Calculated properties

formula  symmetry  system  method  volume per atom [Å³/atom]
W<sub>2</sub>ZnMgO<sub>8</sub>  P2  at 12 GPa  GGA-PBE  10.6